First-principles data

compound, system, functional, remark, result
gaseous WF5(NH2)⁻, "doublet, anion of: amidopentafluorotungsten", ωB97X-D3(BJ), -, highest Hirshfeld spin population on one F atom 0.06; Hirshfeld spin population on the amido ligand 0.04
slab of GaN(10-10) with one OH adsorbed at each top-layer Ga site and one H at each top-layer N site, "etch step *NH + HF(g) → F (on 1 H) + *NH-H (HF splitting its H-F bond), 0.99 nm² surface cell", r2SCAN+rVV10, "the path only exchanges a proton, and ends with the molecule whole; charges from the smooth valence density", Bader charge of the reacting Ga atom at the transition state 1.62 e; Bader charge of the reacting N atom at the transition state -1.60 e; Bader charge of the reacting F atom at the transition state -0.82 e; Bader charge of the reacting H atom at the transition state 0.79 e
gas-phase reaction CoCp(CO) + Si(OH)2(OSiH3)2 → CoH(OSi(OH)(OSiH3)2)Cp(CO), second reactant: a molecular model of a geminal silanol; surface modeled: silica, PW6B95-D3(BJ)//ωB97X-D3(BJ), not checked against measurements, reaction enthalpy at 298 K 17.2 kJ/mol
N on O's site in a stack of amorphous SiO2 between Ru(0001) electrodes with 1.1 more O per nm², "4.4 Å from the electrode's outer plane at interface 1, in the amorphous SiO2, at a site bonded to 2 Si, 10.5×10¹³ per cm²", LAK, one site in one model; not checked against measurements, formation energy at the electrode's Fermi level (against N2 molecules and O2 molecules) 4.83 eV
"adsorbed ClF3 on the O-terminated TiN(111) surface, where O fully occupies the next N layer and every third O carries one H", "coverage 1.08 per nm², reacted: split into Cl (on Ti), 2 × F (on Ti) and HF (with H from the surface, unbound), 3 Cl-F bonds opened", rev-vdW-DF2, an idealized termination, shortest bond from adsorbate F to surface Ti 1.78 Å
Si4O5N2 (amorphous), "reaction Si-O + NH3 → Si-NH2 + H-O of one molecule with one Si-O bond, a single typical 1.61 Å bond between the attacked Si (bound to 3 O, 1 N) and the leaving O (bound to 2 Si, bond angle 131°)", r2SCAN on r2SCAN+rVV10 geometries, not checked against measurements; a learned potential made the glass, energy of the molecule beside the bond before it reacts (relative to the free gas and the empty glass) 0.33 eV
CdI2-type HfS2, substitutional Ge impurity at the S site, DD-RSH-CAM, a further charge may be stable, highest stable charge 4 e
bare Co(0001) surface, "reaction Hacac → acac* + H* (by O-H scission; Hacac = acetylacetone (enol)), 0.84 nm² supercell", r2SCAN+rVV10, this method missed its lab check on barriers, activation barrier (from the adsorbed state) 0.73 eV; transition-state energy (relative to the separated reactants) -0.62 eV